Computed values

WVSi2 (space group Pmm2) by PBE → V/N 14 Å³/atom
Fe2PtPd (space group P4/mmm), -2% isotropic strain within the (100) plane by EAM (force field) → V/N 13 Å³/atom